Relaxed structures from a DFT study of AlH3Cl adsorbed on Al-terminated NiAl(100)

They can include metastable forms and reference structures, such as a clean host or a free molecule. Learned potentials proposed many of the starting structures, and made any amorphous part.

A slab (Al49ClH3Ni36), relaxed in rev-vdW-DF2 with the first 48 atoms held:
89
Lattice="10.3862 0 0 -3.9947 9.5872 0 0 0 25" pbc="T T F"
Al 1.997 0.4 6
Al 5.992 1.198 6
Al -0.399 1.997 6
Al 3.595 2.796 6
Al 7.59 3.595 6
Al 1.198 4.394 6
Al 5.193 5.193 6
Al -1.198 5.992 6
Al 2.796 6.791 6
Al 6.791 7.59 6
Al 0.399 8.389 6
Al 4.394 9.188 6
Ni 0 0 7.44
Ni 3.995 0.799 7.44
Ni 7.989 1.598 7.44
Ni 1.598 2.397 7.44
Ni 5.593 3.196 7.44
Ni -0.799 3.995 7.44
Ni 3.196 4.794 7.44
Ni 7.19 5.593 7.44
Ni 0.799 6.392 7.44
Ni 4.794 7.19 7.44
Ni -1.598 7.989 7.44
Ni 2.397 8.788 7.44
Al 1.997 0.4 8.881
Al 5.992 1.198 8.881
Al -0.399 1.997 8.881
Al 3.595 2.796 8.881
Al 7.59 3.595 8.881
Al 1.198 4.394 8.881
Al 5.193 5.193 8.881
Al -1.198 5.992 8.881
Al 2.796 6.791 8.881
Al 6.791 7.59 8.881
Al 0.399 8.389 8.881
Al 4.394 9.188 8.881
Ni 0 0 10.321
Ni 3.995 0.799 10.321
Ni 7.989 1.598 10.321
Ni 1.598 2.397 10.321
Ni 5.593 3.196 10.321
Ni -0.799 3.995 10.321
Ni 3.196 4.794 10.321
Ni 7.19 5.593 10.321
Ni 0.799 6.392 10.321
Ni 4.794 7.19 10.321
Ni -1.598 7.989 10.321
Ni 2.397 8.788 10.321
Al 1.997 0.409 11.749
Al 0.405 8.404 11.747
Al 5.998 1.198 11.791
Al -0.394 1.994 11.767
Al 3.594 2.8 11.761
Al 7.591 3.59 11.763
Al 1.2 4.402 11.772
Al 5.186 5.203 11.77
Al -1.21 5.987 11.757
Al 2.802 6.788 11.775
Al 6.784 7.575 11.762
Al 4.397 9.177 11.77
Ni 3.996 0.82 13.224
Ni 7.997 1.597 13.245
Ni 5.586 3.218 13.234
Ni -0.797 3.998 13.25
Ni 0.769 6.437 13.193
Ni -1.592 8.003 13.178
Ni -3.976 9.558 13.208
Ni 1.595 2.41 13.251
Ni 3.213 4.766 13.289
Ni 7.173 5.552 13.272
Ni 4.788 7.191 13.307
Ni 2.403 8.777 13.251
Al 2 0.378 14.578
Al -0.371 1.97 14.598
Al 3.562 2.757 14.632
Al 7.638 3.567 14.628
Al 1.168 4.437 14.602
Al 5.188 5.205 14.649
Al -1.201 6.028 14.579
Al 2.752 6.778 14.605
Al 6.827 7.582 14.594
Al 0.382 8.418 14.593
Al 4.411 9.206 14.615
Al 6 1.155 14.694
H 3.777 2.861 16.288
H 7.399 3.589 16.283
H 5.284 4.768 16.285
Al 5.633 3.001 16.539
Cl 5.667 2.856 18.658

A slab (Al49ClH3Ni36), relaxed in rev-vdW-DF2 with the first 48 atoms held:
89
Lattice="10.3862 0 0 -3.9947 9.5872 0 0 0 25" pbc="T T F"
Al 1.997 0.4 6
Al 5.992 1.198 6
Al -0.399 1.997 6
Al 3.595 2.796 6
Al 7.59 3.595 6
Al 1.198 4.394 6
Al 5.193 5.193 6
Al -1.198 5.992 6
Al 2.796 6.791 6
Al 6.791 7.59 6
Al 0.399 8.389 6
Al 4.394 9.188 6
Ni 0 0 7.44
Ni 3.995 0.799 7.44
Ni 7.989 1.598 7.44
Ni 1.598 2.397 7.44
Ni 5.593 3.196 7.44
Ni -0.799 3.995 7.44
Ni 3.196 4.794 7.44
Ni 7.19 5.593 7.44
Ni 0.799 6.392 7.44
Ni 4.794 7.19 7.44
Ni -1.598 7.989 7.44
Ni 2.397 8.788 7.44
Al 1.997 0.4 8.881
Al 5.992 1.198 8.881
Al -0.399 1.997 8.881
Al 3.595 2.796 8.881
Al 7.59 3.595 8.881
Al 1.198 4.394 8.881
Al 5.193 5.193 8.881
Al -1.198 5.992 8.881
Al 2.796 6.791 8.881
Al 6.791 7.59 8.881
Al 0.399 8.389 8.881
Al 4.394 9.188 8.881
Ni 0 0 10.321
Ni 3.995 0.799 10.321
Ni 7.989 1.598 10.321
Ni 1.598 2.397 10.321
Ni 5.593 3.196 10.321
Ni -0.799 3.995 10.321
Ni 3.196 4.794 10.321
Ni 7.19 5.593 10.321
Ni 0.799 6.392 10.321
Ni 4.794 7.19 10.321
Ni -1.598 7.989 10.321
Ni 2.397 8.788 10.321
Al 3.582 2.787 11.744
Al 1.192 4.376 11.747
Al 5.202 5.215 11.75
Al 2.811 6.804 11.747
Al 1.967 0.389 11.793
Al 6.011 1.201 11.757
Al -0.4 1.968 11.801
Al 7.596 3.586 11.764
Al -1.207 5.999 11.76
Al 6.787 7.616 11.804
Al 0.389 8.387 11.758
Al 4.418 9.195 11.794
Ni 3.199 4.789 13.145
Ni 4.032 0.802 13.183
Ni 5.571 3.221 13.173
Ni -0.806 4.016 13.235
Ni 7.207 5.562 13.236
Ni 0.811 6.377 13.156
Ni 2.369 8.788 13.243
Ni 7.988 1.601 13.32
Ni 1.582 2.389 13.287
Ni 4.796 7.204 13.303
Ni -1.6 7.982 13.31
Ni 6.389 9.583 13.613
Al 2.182 0.437 14.614
Al 5.933 1.247 14.6
Al 3.604 2.84 14.582
Al 7.539 3.611 14.625
Al 1.24 4.425 14.585
Al 5.155 5.171 14.595
Al -1.138 5.971 14.615
Al 2.772 6.733 14.572
Al 0.437 8.349 14.615
Al 4.242 9.161 14.629
Al -0.425 2.142 14.659
Al 6.823 7.439 14.659
Al 0.111 0.019 16.151
H 1.793 0.357 16.363
H -0.213 1.751 16.355
H 6.862 7.882 16.356
Cl 4.415 9.195 17.029

A slab (Al49ClH3Ni36), relaxed in rev-vdW-DF2 with the first 48 atoms held:
89
Lattice="10.3862 0 0 -3.9947 9.5872 0 0 0 25" pbc="T T F"
Al 1.997 0.4 6
Al 5.992 1.198 6
Al -0.399 1.997 6
Al 3.595 2.796 6
Al 7.59 3.595 6
Al 1.198 4.394 6
Al 5.193 5.193 6
Al -1.198 5.992 6
Al 2.796 6.791 6
Al 6.791 7.59 6
Al 0.399 8.389 6
Al 4.394 9.188 6
Ni 0 0 7.44
Ni 3.995 0.799 7.44
Ni 7.989 1.598 7.44
Ni 1.598 2.397 7.44
Ni 5.593 3.196 7.44
Ni -0.799 3.995 7.44
Ni 3.196 4.794 7.44
Ni 7.19 5.593 7.44
Ni 0.799 6.392 7.44
Ni 4.794 7.19 7.44
Ni -1.598 7.989 7.44
Ni 2.397 8.788 7.44
Al 1.997 0.4 8.881
Al 5.992 1.198 8.881
Al -0.399 1.997 8.881
Al 3.595 2.796 8.881
Al 7.59 3.595 8.881
Al 1.198 4.394 8.881
Al 5.193 5.193 8.881
Al -1.198 5.992 8.881
Al 2.796 6.791 8.881
Al 6.791 7.59 8.881
Al 0.399 8.389 8.881
Al 4.394 9.188 8.881
Ni 0 0 10.321
Ni 3.995 0.799 10.321
Ni 7.989 1.598 10.321
Ni 1.598 2.397 10.321
Ni 5.593 3.196 10.321
Ni -0.799 3.995 10.321
Ni 3.196 4.794 10.321
Ni 7.19 5.593 10.321
Ni 0.799 6.392 10.321
Ni 4.794 7.19 10.321
Ni -1.598 7.989 10.321
Ni 2.397 8.788 10.321
Al 6.796 7.598 11.744
Al 1.994 0.406 11.757
Al 5.99 1.19 11.755
Al -0.392 2.011 11.77
Al 3.583 2.807 11.773
Al 7.582 3.591 11.752
Al 1.205 4.399 11.787
Al 5.184 5.173 11.761
Al -1.187 6.012 11.751
Al 2.792 6.772 11.774
Al 0.403 8.387 11.794
Al 4.399 9.18 11.763
Ni 0.006 0.01 13.245
Ni 3.986 0.816 13.225
Ni 7.988 1.599 13.218
Ni -0.828 4.052 13.202
Ni 7.2 5.598 13.164
Ni 4.807 7.147 13.192
Ni -1.59 8.023 13.249
Ni 2.397 8.778 13.24
Ni 1.62 2.376 13.317
Ni 5.568 3.148 13.265
Ni 3.199 4.781 13.328
Ni 0.804 6.404 13.284
Al 1.955 0.367 14.628
Al 6.054 1.169 14.601
Al -0.448 2.036 14.584
Al 7.584 3.625 14.571
Al 1.157 4.386 14.617
Al 5.239 5.18 14.597
Al -1.221 6.028 14.601
Al 2.821 6.812 14.622
Al 6.781 7.555 14.552
Al 4.428 9.158 14.584
Al 3.609 2.781 14.678
Al 0.403 8.393 14.742
H 5.951 1.231 16.261
H 3.789 2.307 16.307
Al 4.28 0.586 16.738
Cl 1.781 0.354 16.898
H 4.579 0.608 18.299
